DFT results

isolated system of one neutral potassium atom and one neutral barium atom, classical trajectories on the repulsive branch of the lowest potential curve found, at the stated c.m. energy / scalar-relativistic Hartree-Fock (remark: not checked against measurements) / momentum-transport cross section for collisions at 100 eV 5.43 Å² / momentum-transport cross section for collisions at 300 eV 3.08 Å² / momentum-transport cross section for collisions at 1000 eV 1.48 Å² / momentum-transport cross section for collisions at 3000 eV 0.726 Å²
isolated system of one neutral carbon atom and one neutral thallium atom, classical trajectories on the repulsive branch of the lowest potential curve found, at the stated c.m. energy / scalar-relativistic PBE0 (remark: not checked against measurements) / momentum-transport cross section for collisions at 100 eV 2.93 Å² / momentum-transport cross section for collisions at 300 eV 1.73 Å² / momentum-transport cross section for collisions at 1000 eV 0.870 Å² / momentum-transport cross section for collisions at 3000 eV 0.403 Å²
isolated system of one neutral nitrogen atom and one neutral yttrium atom, classical trajectories on the repulsive branch of the lowest potential curve found, at the stated c.m. energy / scalar-relativistic LDA (remark: not checked against measurements) / momentum-transport cross section for collisions at 100 eV 2.50 Å² / momentum-transport cross section for collisions at 300 eV 1.52 Å² / momentum-transport cross section for collisions at 1000 eV 0.720 Å² / momentum-transport cross section for collisions at 3000 eV 0.317 Å²
isolated system of one neutral selenium atom and one neutral rhodium atom, classical trajectories on the repulsive branch of the lowest potential curve found, at the stated c.m. energy / scalar-relativistic MP2 (remark: not checked against measurements; far from CCSD(T), as second order isn't enough) / momentum-transport cross section for collisions at 100 eV 4.38 Å² / momentum-transport cross section for collisions at 300 eV 2.89 Å² / momentum-transport cross section for collisions at 1000 eV 1.59 Å² / momentum-transport cross section for collisions at 3000 eV 0.837 Å²
isolated system of one neutral silver atom and one neutral thallium atom, classical trajectories on the repulsive branch of the lowest potential curve found, at the stated c.m. energy / scalar-relativistic ωB97M-V (remark: not checked against measurements) / momentum-transport cross section for collisions at 100 eV 5.83 Å² / momentum-transport cross section for collisions at 300 eV 3.81 Å² / momentum-transport cross section for collisions at 1000 eV 2.18 Å² / momentum-transport cross section for collisions at 3000 eV 1.22 Å²
an isolated pair of neutral Ni and Zn atoms, lowest electronic state found, classical scattering by the repulsive part of the potential, by centre-of-mass energy / scalar-relativistic ωB97M-V (remark: not checked against measurements) / momentum-transport cross section for collisions at 100 eV 3.51 Å² / momentum-transport cross section for collisions at 300 eV 2.19 Å² / momentum-transport cross section for collisions at 1000 eV 1.15 Å² / momentum-transport cross section for collisions at 3000 eV 0.590 Å²
isolated system of one neutral xenon atom and one neutral lanthanum atom, classical trajectories on the repulsive branch of the lowest potential curve found, at the stated c.m. energy / scalar-relativistic Hartree-Fock (remark: not checked against measurements) / momentum-transport cross section for collisions at 100 eV 7.15 Å² / momentum-transport cross section for collisions at 300 eV 4.24 Å² / momentum-transport cross section for collisions at 1000 eV 2.22 Å² / momentum-transport cross section for collisions at 3000 eV 1.16 Å²
isolated system of one neutral strontium atom and one neutral technetium atom, classical trajectories on the repulsive branch of the lowest potential curve found, at the stated c.m. energy / scalar-relativistic ωB97M-V (remark: not checked against measurements) / momentum-transport cross section for collisions at 100 eV 4.68 Å² / momentum-transport cross section for collisions at 300 eV 3.04 Å² / momentum-transport cross section for collisions at 1000 eV 1.69 Å² / momentum-transport cross section for collisions at 3000 eV 0.876 Å²